Computed values

PBEsol on HSE06 geometries predicts that interstitial H (charge +1; 1.2 Å into the amorphous SiO2 from the interface; nearest its centre are H at 0.0 Å, O at 1.0 Å and Si at 2.3 Å) in a stack of SiO2/Si0.75Ge0.25(110) stack with the Si0.75Ge0.25 coherently strained to silicon (remark: atoms' shifts narrowly missed their lab check; one small model of the interface) has an initial-state shift in the 2p binding energy of one silicon atom caused by the defect centered 3.1 Å away of 0.48 eV, a mean initial-state O 1s core-electron binding energy shift (ΔCEBE) induced by the defect on 2 atoms lying 3.2 Å from its centre of 0.39 eV, an initial-state shift in the 1s binding energy of one oxygen atom caused by the defect centered 3.3 Å away of 0.86 eV, an initial-state shift in the 2p binding energy of one silicon atom caused by the defect centered 3.3 Å away of 0.66 eV, a mean initial-state Si 2p core-electron binding energy shift (ΔCEBE) induced by the defect on 2 atoms lying 3.4 Å from its centre of 0.41 eV and an initial-state shift in the 1s binding energy of one oxygen atom caused by the defect centered 3.4 Å away of 0.88 eV.
PBEsol on HSE06 geometries gives an N vacancy (charge 0; spin moment 1 μB; 1.2 Å into the amorphous Si3N4 from the interface; nearest its centre are Si at 1.6 Å, Si at 1.8 Å and Si at 2.2 Å) in a stack of Si3N4/Si(111) (remark: atoms' shifts narrowly missed their lab check; one small model of the interface) an initial-state shift in the 2p binding energy of one silicon atom caused by the defect centered 1.6 Å away of -0.12 eV, an initial-state shift in the 2p binding energy of one silicon atom caused by the defect centered 1.8 Å away of 0.20 eV, an initial-state shift in the 2p binding energy of one silicon atom caused by the defect centered 2.2 Å away of -0.28 eV, a defect-induced initial-state N 1s binding-energy shift for one atom 2.7 Å from the defect center (lower-valued of 2 site types at that distance) of 0.18 eV, a defect-induced N 1s BE shift without final-state effects (one atom 2.7 Å from the defect center, higher signed value of the 2 site types there) of 0.32 eV and an initial-state shift in the 2p binding energy of one silicon atom caused by the defect centered 2.9 Å away of 0.23 eV.